First-principles data

Q: What does r2SCAN+rVV10 give for layered hexagonal (held flat) AlN with Zn on 8.33% of the cation sites and Hf on 8.33% of the cation sites (clamped to the wurtzite phase's (0001) plane at +1% biaxial strain, one quasi-random Al40Zn4Hf4N48 cell)?
A: The effective coordination number of Al is 3.6, the mean bond distance of Al to its bonded neighbours is 1.856 Å, the effective coordination number of Zn is 3.7, the mean bond distance of Zn to its bonded neighbours is 1.968 Å, the effective coordination number of Hf is 4.3 and the mean bond distance of Hf to its bonded neighbours is 2.022 Å.

Task: estimate the r2SCAN+rVV10 result for HfO2:(Al,Nb) in the polar Pca2₁ phase, on 6.25% and 6.25% of cation sites respectively (in-plane lattice fixed to the polar phase's (001) plane at +2% biaxial strain, most stable orientation of this phase, one Hf28Al2Nb2O64 special quasirandom structure).
Answer: effective coordination number of Al 5.8, mean bond distance of Al to its bonded neighbours 1.967 Å, effective coordination number of Hf 6.4, mean bond distance of Hf to its bonded neighbours 2.125 Å, effective coordination number of Nb 6.0 and mean bond distance of Nb to its bonded neighbours 2.023 Å

Q: What does r2SCAN+rVV10 give for layered hexagonal (held flat) AlN with Zn on 25% of the cation sites and Sn on 25% of the cation sites (stress-free, one quasi-random Al24Zn12Sn12N48 cell)?
A: The effective coordination number of Al is 4.1, the mean bond distance of Al to its bonded neighbours is 1.944 Å, the effective coordination number of Zn is 3.7, the mean bond distance of Zn to its bonded neighbours is 2.047 Å, the effective coordination number of Sn is 4.5 and the mean bond distance of Sn to its bonded neighbours is 2.088 Å.

Task: estimate the r2SCAN+rVV10 result for zinc blende AlN with Sr on 4.17% of the cation sites and Zr on 4.17% of the cation sites (stress-free, one quasi-random Al44Sr2Zr2N48 cell).
Answer: effective coordination number of Al 4.0, mean bond distance of Al to its bonded neighbours 1.900 Å, effective coordination number of Zr 4.0, mean bond distance of Zr to its bonded neighbours 2.057 Å, effective coordination number of Sr 4.0 and mean bond distance of Sr to its bonded neighbours 2.327 Å